First-principles data

Formula, Symmetry, System, Theory, Calculated electronic band gap [eV]
CuGeSiP3, Cm, -0.75% biaxial strain in the (100) plane, PBEsol, 0.00
Pt5SSe8Te, P3m1, +2% (0001) biaxial strain, LDA, 0.00